{"compound": "a-InGaZnO (In:Ga:Zn = 1:3:2)", "system": "O atom (bonded to 1 In, 1 Ga and 1 Zn at 1.83 to 2.08 Å), defect-free, quenched sample 7", "method": "LAK on r2SCAN geometries", "remark": "such values missed their lab check; a learned potential made the glass", "C_Q (e²qQ/h) of ¹⁷O [MHz]": 4.54}
{"compound": "the gas-phase dissociative electron attachment e⁻ + ZnMe(NEtMe) → ZnMe + NEtMe⁻", "method": "r2SCAN-D4//ωB97X-D3(BJ)", "remark": "not checked against measurements", "thermodynamic threshold (T = 0 K) [eV]": 2.30}
{"compound": "SiHCl* dissociation to SiH* + Cl* on the CoSi(100) surface exposing both Co and Si", "method": "r2SCAN+rVV10//rev-vdW-DF2", "remark": "not checked against measurements; the slab's lower magnetic state isn't used", "energy change of the surface reaction, each species adsorbed on its own [eV]": 0.20}
{"compound": "amorphous InGaZnO4 (cooled at 270 K/ps)", "system": "In atom (bonded to 6 O; 3.76 Å from the defect) (the lower in coupling of 2 such) at an O vacancy holding one H (charge +1; as H on metal; the missing O was bonded to 1 In and 3 Zn; nearest metals Zn at 1.9 Å, Zn at 2.3 Å, In at 2.6 Å, Zn at 2.9 Å and Ga at 3.2 Å)", "method": "HSE06 on r2SCAN geometries", "remark": "such values missed their lab check, which had only other elements; a learned potential made the glass; includes a lasting rearrangement of the glass; the sign means little, as η is near 1", "¹¹⁵In quadrupolar coupling constant C_Q [MHz]": -215}
{"compound": "pair of neutral Sr and Lu atoms in vacuum", "system": "lowest electronic state found, spin-unrestricted", "method": "scalar-relativistic r2SCAN", "spin-squared expectation value ⟨S²⟩ at 0.35 Å": 0.76, "spin-squared expectation value ⟨S²⟩ at 0.4 Å": 0.76, "spin-squared expectation value ⟨S²⟩ at 0.45 Å": 3.75, "spin-squared expectation value ⟨S²⟩ at 0.5 Å": 3.75, "spin-squared expectation value ⟨S²⟩ at 0.6 Å": 3.75, "spin-squared expectation value ⟨S²⟩ at 0.7 Å": 3.76}
{"compound": "gaseous XeF2⁺", "system": "doublet, cation of: xenon difluoride", "method": "ωB97X-D3(BJ)", "stockholder (Hirshfeld) charge on Xe [e]": 1.09, "per-atom F Hirshfeld charge [e]": -0.05, "Hirshfeld spin on Xe": 0.45, "Hirshfeld ρ_s per F atom": 0.27}
{"compound": "tetragonal MgIn", "space_group": "No. 123", "system": "averaged over orientations, single crystal with fully diffuse surfaces", "method": "r2SCAN + a Boltzmann size-effect model", "remark": "not checked against measurements; its bulk resistivity comes from a calculation that missed its lab check", "square-wire resistivity at 295 K and 5 nm linewidth [uOhm cm]": 22.1, "square-wire resistivity at 295 K and 10 nm linewidth [uOhm cm]": 13.7, "square-wire resistivity at 295 K and 20 nm linewidth [uOhm cm]": 9.40, "square-wire resistivity at 295 K and 50 nm linewidth [uOhm cm]": 6.86}
{"compound": "(0001)-oriented β-Si3N4 covered by NH2 and NH species at respective areal densities of 6.0 and 6.0 per nm²", "system": "etch step (*N)2GeF2 + HCl(g) → (*N)GeClF2 + *NH (HCl breaking the Ge-N back bond; once the site has reacted with 1 HF; Ge in place of the reacting Si atom; the site also has a dative bond to *NH2), 1.50 nm² cell", "method": "RPBE//r2SCAN+rVV10", "remark": "not checked against measurements; a lower adsorbed state, with the proton already passed, may exist; a proton is already shared or passed in the adsorbed state", "adsorption energy of the pre-reaction complex (negative if exothermic) [eV]": -0.02}
{"compound": "an O vacancy in amorphous In-Zn oxide (In:Zn = 1:3)", "system": "mean over 3 sites with 2 In + 1 Zn around the O site, Fermi level at the conduction band minimum, against ½O2", "method": "HSE", "remark": "a learned potential made the glass; not checked against measurements; some of its traps are shallow in r2SCAN, and may ionise in a larger cell", "energy of formation for charge state 0 [eV]": 3.29}
{"compound": "wurtzite ZnO co-doped with Li (16.7% of cation sites) and Al (16.7% of cation sites)", "system": "stress-free, one quasi-random Zn32Li8Al8O48 cell, single domain", "method": "r²SCAN", "remark": "not checked against measurements", "piezoelectric tensor element e33 [C/m2]": 1.22, "piezoelectric tensor element e31 [C/m2]": -0.52, "piezoelectric tensor element e15 [C/m2]": -0.46, "e31,f piezoelectric coefficient of a substrate-clamped film [C/m2]": -1.10}
{"compound": "reaction SiHClBr(g) → SiHCl(g) + Br(g)", "method": "PBE0-D3(BJ)//ωB97X-D3(BJ)", "remark": "not checked against measurements", "bond dissociation energy (BDE) at 0 K [eV]": 2.86}
{"compound": "cubic scandium trialuminide (Al3Sc)", "space_group": "No. 221", "system": "missing aluminum atom (v_Al)", "method": "PBEsol + dilute-defect thermodynamics", "remark": "the same calculation in r2SCAN missed its lab check on diffusion in compounds", "E_f^eff (300 °C, stoichiometric) [eV]": 1.29, "effective defect formation energy E_f,eff from the local Arrhenius slope of concentration at 300 °C, off-stoichiometric with 0.2 at.% excess Al [eV]": 1.71, "effective defect formation energy E_f,eff from the local Arrhenius slope of concentration at 300 °C, off-stoichiometric with 0.2 at.% excess Sc [eV]": 0.87}
{"compound": "an isolated pair of neutral He and Cr atoms", "system": "lowest electronic state found", "method": "scalar-relativistic r2SCAN", "energy separation of the two lowest-lying electronic configurations found at an internuclear distance of 0.6 Å [eV]": 0.17, "energy separation of the two lowest-lying electronic configurations found at an internuclear distance of 0.7 Å [eV]": 0.19, "energy separation of the two lowest-lying electronic configurations found at an internuclear distance of 0.8 Å [eV]": 0.65, "energy separation of the two lowest-lying electronic configurations found at an internuclear distance of 0.9 Å [eV]": 0.93, "energy separation of the two lowest-lying electronic configurations found at an internuclear distance of 1 Å [eV]": 0.68, "energy separation of the two lowest-lying electronic configurations found at an internuclear distance of 1.1 Å [eV]": 0.32}
{"compound": "the reaction AlHCl2* → AlCl2* + H* on Al-terminated γ-TiAl(110)", "method": "optB88-vdW//rev-vdW-DF2", "remark": "this method puts whole depositions too far uphill", "energy change of the surface reaction, each species adsorbed on its own [eV]": -0.40}
{"compound": "decomposition of adsorbed CNH2 to adsorbed CNH and adsorbed H on the nitrogen-terminated (10-11) face of ε-TaN", "method": "rev-vdW-DF2", "nitrogen-hydrogen distance in the activated complex (bond being broken) [Å]": 1.35, "modulus of the imaginary harmonic frequency of the transition structure on a rigid slab [cm^-1]": 1463, "net Bader charge on the adsorbate in the activated complex [e]": -0.96, "ZPE difference between transition state and initial state [eV]": -0.16}
{"compound": "(2×2)-O/Ru(0001) with 1/4 ML of O at hcp sites", "system": "bis(ethylcyclopentadienyl)ruthenium adsorbed, 1.01 nm² cell", "method": "r2SCAN+rVV10", "remark": "crowded by its periodic images", "closest C···Ru contact, C of the molecule to Ru of the surface [Å]": 2.44, "net Bader charge on the adsorbed molecule [e]": 0.11}
{"compound": "a-In-Zn-O (cation ratio In:Zn = 1:1)", "system": "O atom (bonded to 4 In at 2.12 to 2.28 Å), defect-free, quenched sample 4", "method": "r2SCAN with semicore states", "remark": "such values missed their lab check; a learned potential made the glass", "C_Q (e²qQ/h) of ¹⁷O [MHz]": 1.42}
{"compound": "a-InGaZnO (In:Ga:Zn = 3:2:1)", "system": "O atom (neighbours In at 2.11 Å (which has 5 O), In at 2.11 Å (4 O), In at 2.16 Å (6 O); 2.92 Å from the defect) at an O vacancy (charge +1; the missing O was bonded to 2 In and 1 Ga; nearest metals In at 1.8 Å, In at 2.1 Å, Ga at 2.3 Å, In at 3.0 Å and Ga at 3.4 Å)", "method": "LAK on r2SCAN geometries", "remark": "not checked against measurements; a learned potential made the glass; it may ionize in a larger cell; this form is never the stable one in HSE06", "isotropic component of the ¹⁷O hyperfine tensor [MHz]": -49.8, "principal ¹⁷O HFCC (smallest in magnitude) [MHz]": -37.6, "¹⁷O HFC tensor principal value of intermediate magnitude [MHz]": -37.7, "¹⁷O HFC tensor principal value of greatest magnitude [MHz]": -74.0}
{"compound": "gas-phase DEA reaction e⁻ + SrS → Sr + S⁻", "method": "CCSD(T)//ωB97X-D3(BJ)", "remark": "not checked against measurements", "thermodynamic threshold (T = 0 K) [eV]": 1.29}
{"compound": "Cu(111) (clean surface)", "system": "reaction Ru(tmm)(CO)3 → Ru(tmm)(CO)2* + CO* (Ru(tmm)(CO)3 = tricarbonyl(trimethylenemethane)ruthenium) at a full inhibitor layer of trichloro(propyl)silane (bound by Si(nPr)Cl3 → SiC3H7Cl2* + Cl*; 2.0 per nm²), less one molecule per cell,, 1.48 nm² cell, gas at 10 Pa", "method": "transition-state theory on optB88-vdW//r2SCAN+rVV10", "remark": "not checked against measurements; a higher saddle may lie on the way; the inhibitors move aside, over an unknown barrier; the product can fall back, so it assumes a further step that takes 1 s; with estimated vibrations", "log10 of the net rate per site in s⁻¹ at 150 °C, ignoring competing reactions": -1.2, "log10 of the net rate per site in s⁻¹ at 250 °C, ignoring competing reactions": -3.5, "log10 of the net rate per site in s⁻¹ at 350 °C, ignoring competing reactions": -5.0}
{"compound": "one Sb atom on free-standing monolayer h-BN with a six-atom hole (one ring) whose 6 rim atoms each carry one H", "method": "rev-vdW-DF2 on r2SCAN+rVV10 geometries", "remark": "the same calculation in r2SCAN+rVV10 missed its lab check; a lower state that displaces an atom of the sheet isn't counted", "adsorption energy at the most stable site, relative to the isolated atom (positive = bound) [eV]": 0.20, "energy at the global minimum site vs. adatom on the pristine sheet [eV]": -0.03}
{"compound": "amorphous Al2O3 with 7.2 OH per nm²", "system": "reaction O-H* + Mo(NtBu)2(NMe2)2 → O-Mo(NtBu)2(NMe2)* + HNMe2 (Mo(NtBu)2(NMe2)2 = bis(tert-butylimido)bis(dimethylamido)molybdenum) at a full inhibitor layer of acetylacetone (enol) (bound by Hacac + OH* → C5H7O2* + H2O; 3.6 per nm²), less one molecule per cell,, 1.11 nm² cell, gas at 10 Pa", "method": "transition-state theory on r2SCAN+rVV10", "remark": "not checked against measurements; a lower path may exist; crowded by its periodic images; one patch of a glass that a learned potential made; the slab has a lower form; with estimated vibrations", "log10 of the net rate per site in s⁻¹ at 150 °C, ignoring competing reactions": -18.1, "log10 of the net rate per site in s⁻¹ at 250 °C, ignoring competing reactions": -16.1, "log10 of the net rate per site in s⁻¹ at 350 °C, ignoring competing reactions": -14.7}
{"compound": "bare CoSi2(111) slab whose topmost trilayer is Si–Co–Si", "system": "surface Co atom (bonded to 7 Si, and to Se of the adsorbate; 0.4 Å below the adsorbate-free surface's top heavy atom) beside intact adsorbed H2Se, coverage 0.91 per nm²", "method": "PBEsol ΔSCF on r2SCAN+rVV10 geometries", "remark": "its lab check passed, but had no case like this; its calibration, in a metal, may not carry over; at best metastable, as a reacted form is lower", "BE(Co 2p3/2) relative to the Fermi edge with single-line experimental calibration [eV]": 778.41}
{"compound": "Si(100)-2×1:Cl, with a single Cl on every dimer atom", "system": "reaction HfCl4 → HfCl3* + Cl* (opening one of the surface's Si-Si bonds), 1.18 nm² cell", "method": "optB88-vdW//r2SCAN+rVV10", "remark": "not checked against measurements", "E(adsorbed products) − E(separated reactants) [eV]": 1.68}
{"compound": "an O vacancy near the interface of amorphous Al2O3 on amorphous InGaZnO4", "system": "1.6 Å into the amorphous InGaZnO4 from interface 2, total charge +1, reaction: H in the O vacancy → the vacancy + H on a nearby anion", "method": "r2SCAN + transition-state theory with a kT/h prefactor", "remark": "one path at one site in one model; not checked against measurements", "log10 of the forward rate constant (s⁻¹) from the ZPE-corrected barrier at 125 °C": -5.3, "log10 of the forward rate constant (s⁻¹) from the ZPE-corrected barrier at 400 °C": 2.4}
{"compound": "(110)-oriented SrTiO3/LaScO3 perovskite superlattice", "system": "1 and 1 cation planes in turn, stress-free, space group P21, pseudocubic axes a ≤ b", "method": "PBEsol on r2SCAN+rVV10 geometries", "remark": "not checked against measurements", "mean Z*_aa(Sr) [e]": 2.77, "average Born effective charge of Sr along the b axis [e]": 2.56, "average c-axis Born charge of strontium [e]": 2.42, "mean Z*_aa(La) [e]": 4.03, "average Born effective charge of La along the b axis [e]": 4.31, "average c-axis Born charge of lanthanum [e]": 4.19}
{"compound": "gaseous SiCl2(CO)", "system": "name: carbonyldichlorosilicon", "method": "B2GP-PLYP-D3(BJ)//ωB97X-D3(BJ)", "remark": "not checked against measurements", "ionization energy without geometry relaxation [eV]": 9.51, "adiabatic IP [eV]": 8.60, "vertical electron affinity (VEA) [eV]": 0.36, "adiabatic EA [eV]": 1.34, "anion vertical detachment energy [eV]": 1.89}
{"compound": "F_O defect in a-In-Ga-Zn-O with a cation ratio of In:Ga:Zn = 1:1:2", "system": "at an O site originally bonded to Ga at 1.92 Å, Zn at 1.94 Å, Zn at 2.03 Å, In at 2.20 Å, Fermi level at the conduction band minimum, against ½F2 and ½O2", "method": "DD-PBE0", "remark": "a learned potential made the glass; not checked against measurements; one site in one model", "energy of formation for charge state +1 [eV]": -0.18}
{"compound": "a-InGaZnO (In:Ga:Zn = 5:1:3)", "system": "In atom (neighbours O at 2.10, 2.12, 2.13, 2.13 and 2.17 Å; nearest metal Zn at 2.94 Å; 2.32 Å from the defect) at an O vacancy (charge +2; the missing O was bonded to 2 In, 1 Ga and 1 Zn; nearest metals In at 2.3 Å, In at 2.3 Å, Zn at 2.5 Å, Ga at 2.9 Å and In at 3.3 Å)", "method": "LAK on r2SCAN geometries", "remark": "such values missed their lab check, which had only other elements; a learned potential made the glass; the structure isn't a minimum in HSE06; includes a lasting rearrangement of the glass", "¹¹⁵In quadrupolar coupling constant C_Q [MHz]": 255, "EFG tensor asymmetry": 0.33}
{"compound": "amorphous HfO2 on an amorphous SiO2 substrate", "system": "Si atom (bonded to 1 H at 1.46 Å and 3 O at 1.60 to 1.64 Å; bonded to the added H; 1.0 Å into the amorphous SiO2 from the interface) at interstitial H (charge -1; 2.3 Å into the amorphous SiO2 from the interface) in a stack", "method": "PBEsol ΔSCF on HSE06 geometries", "remark": "atoms' shifts narrowly missed their lab check; one small model of the interface; the frozen core made Si's shifts 12% too large in test molecules", "Si 2p core-electron binding energy shift (ΔCEBE), zeroed at the interior average of the amorphous SiO2 film without the defect [eV]": -1.71, "initial-state part of ΔE_B(Si 2p) w.r.t. the mean E_B of interior sites in amorphous SiO2 with the defect absent [eV]": -1.25, "core-hole screening part of the silicon 2p XPS peak shift from the mean position inside the defect-free amorphous SiO2 layer [eV]": -0.46}
{"compound": "single Cr atom on free-standing monolayer 1H-MoS2 with a V_MoS6 vacancy complex (one Mo and its six S neighbours missing)", "system": "where it lands, in a periodic sheet of 74 atoms", "method": "r2SCAN+rVV10", "highest occupied level relative to vacuum on the atom side [eV]": -5.83, "lowest unoccupied molecular orbital (LUMO) energy with respect to the vacuum on the atom's side of the sheet [eV]": -5.53}
{"compound": "oxygen-deficient ferroelectric o-phase ZrO2 (Pca2_1), uncompensated, O-site vacancy fraction 1.56%", "system": "stress-free, Zr32O63 cell, uniform polarization reversal through the tetragonal structure", "method": "GGA-PBEsol", "remark": "the same calculation in r2SCAN+rVV10 missed its lab check; real films switch at far lower fields", "E_c (intrinsic, max. path slope, forward) [MV/cm]": 10.7, "intrinsic coercive field for backward switching, from the steepest slope of the energy path [MV/cm]": 11.0}